Computed values

| crystal | symmetry | system | functional | energy of a vacancy of Pt with the RPA's correction [eV] |
|---|---|---|---|---|
| L11 PtCu | R-3m | neutral Pt vacancy | r2SCAN with the RPA's correction | 1.94 |